Compound, Space group, System, Functional, Remark, Result, experiment
Ca2CoZn2, Immm, -, PET-OMat-S (machine-learned potential), -, Voigt–Reuss–Hill shear modulus 19.03 GPa; VRH Young's modulus 50.04 GPa; νH 0.315; polycrystalline longitudinal elastic wave velocity vl 4.133 km s⁻¹; shear sound speed (polycrystalline) 2.149 km s⁻¹; θD from the mean sound velocity 256.5 K, -
Fe2Te3, R-3, -, MACE-MPA-0 (machine-learned potential), -, single-crystal elastic constant C44 33.20 GPa; νH 0.168; polycrystalline longitudinal elastic wave velocity vl 3.227 km s⁻¹; shear sound speed (polycrystalline) 2.039 km s⁻¹; θD from the mean sound velocity 239.1 K, -
ScPt6Ag, P4/mmm, -, r2SCAN+SOC, -, average DOS within approximately ±0.2 eV of the Fermi level 0.928 states/eV per atom, -
WV₄C₄N, R3̄m, -, hybrid DFT (HSE06), doubtful: it includes the strain energy of another functional's geometry, ΔHf -0.48 eV per atom, -
Sn₂GeS₆, R3̄, 3 GPa, r2SCAN+rVV10, -, computed min. direct gap 1.544 eV, -
BaS (barium sulphide), P6₃/mmc, shear strain of +2.25% between the [0001] and [112̄0] directions, PBEsol+SOC, -, computed band-gap energy 1.79 eV, "unstrained BaS (NaCl type, Fm-3m): band gap 3.81 eV (single crystal, 2 K, indirect, X conduction band to Γ valence band)"
Nb2MnPd9, P4/mmm, -, DFT-PBEsol, -, bulk modulus 206 GPa, -
As2Se3, C2/m, -, rev-vdW-DF2, -, electron band mass 0.11 m_e, As2Se3 (phase not stated): electron mass 0.36 m_e
AlNiTlF₆, P312, ε_biax = +3.6% in the (0001) plane, WC, doubtful, electron band mass 5.47 m_e, -
ordered AlP₀.₆₂₅As₀.₃₇₅, Amm2, -, DFT (LDA), doubtful: it includes the strain energy of another functional's geometry, ΔHf -0.55 eV per atom, -
brookite titania, Pbca, shear strain of +3.38% between the [001] and [010] directions, GFN1-xTB (tight binding), -, energy difference ΔE with respect to the unstrained lattice 2.104 meV per atom; shear component of the stress tensor 2.080 GPa, -
CaYPd5AsP, P4mm, -, DFT (r2SCAN), -, ΔHf -0.85 eV per atom, -
CrCdKBr₆, P312, ε_biax = +1% in the (0001) plane, DFT-PBEsol, -, volume per atom 32.2 Å³ per atom, -
Ti₂ZrSr₃O₉, P3̄m1, constrained to the Ba₃ZrTi₂O₉ lattice, DD-RSH-CAM, -, computed min. direct gap 4.822 eV, -
Ni2Se3, R-3, -0.5% biaxial strain in the (0001) plane, DFT-PBEsol, -, average DOS within approximately ±0.2 eV of the Fermi level 0.564 states/eV per atom; energy difference ΔE with respect to the unstrained lattice 0.536 meV per atom; mean in-plane stress (negative in compression) -0.886 GPa, -
Sc2VAsO8, I-4, -, hybrid DFT (HSE06), -, electron band mass 3.18 m_e, -